DFT results

MACE-MPA-0 (machine-learned potential) run on triclinic Cl8 K1 Pb1 Rb2 Sn1 (P-1, #2) (remark: doubtful) finished: mixing enthalpy with respect to P-1 KRb2Pb2Cl8 and P-1 KRb2Sn2Cl8 = -15.30 meV atom⁻¹